Computed values

pristine Cu(111), ordered monolayer of the carboxylic acid C12H25NO2 (R-COOH → RCOO* + ½ H2, R = 11-aminoundecyl), grafting density 3.64 molecules/nm², 1 per simulation cell by rev-vdW-DF2 → number of tail bonds in the gauche conformation 0 per cell, average number of bonds between adsorbate and surface, N_b 2 per molecule, mean bonding distance between oxygen in the molecule and copper in the surface 1.99 angstrom
bare (0001) surface of α-Al2O3, ordered monolayer of the amine C4H11N (R-NH2 → RNH2*, R = butyl), grafting density 3.41 molecules/nm², 2 per simulation cell by rev-vdW-DF2 → number of tail bonds in the gauche conformation 0 per cell, average number of bonds between adsorbate and surface, N_b 1 per molecule, mean bonding distance between nitrogen in the molecule and aluminum in the surface 2.00 angstrom
pristine Mo(110), ordered monolayer of the alkyne C14H26 (R-C≡CH → RCC* + ½ H2, R = dodecyl), grafting density 4.77 molecules/nm², 1 per simulation cell by rev-vdW-DF2 → number of tail bonds in the gauche conformation 0 per cell, average number of bonds between adsorbate and surface, N_b 6 per molecule, mean bonding distance between carbon in the molecule and molybdenum in the surface 2.22 angstrom
clean monoclinic HfO2(001), ordered monolayer of the alcohol C8H18O (R-OH → RO* + H*, R = octyl, H* on a surface anion), grafting density 3.79 molecules/nm², 1 per simulation cell by rev-vdW-DF2 → number of tail bonds in the gauche conformation 0 per cell, average number of bonds between adsorbate and surface, N_b 2 per molecule, mean bonding distance between oxygen in the molecule and hafnium in the surface 2.16 angstrom
pristine Co(0001), ordered monolayer of the sulfonic acid C12H26O3S (R-SO3H → RSO3* + ½ H2, R = dodecyl), grafting density 3.81 molecules/nm², 1 per simulation cell by rev-vdW-DF2 → number of tail bonds in the gauche conformation 0 per cell, average number of bonds between adsorbate and surface, N_b 2 per molecule, mean bonding distance between oxygen in the molecule and cobalt in the surface 2.00 angstrom
bare TiN(100), ordered monolayer of the thiol C4H10S (R-SH → RS* + ½ H2, R = butyl), 3.74 molecules per nm², 1 per cell by rev-vdW-DF2 → number of tail bonds in the gauche conformation 0 per cell, average number of bonds between adsorbate and surface, N_b 2 per molecule, mean bonding distance between sulfur in the molecule and titanium in the surface 2.63 angstrom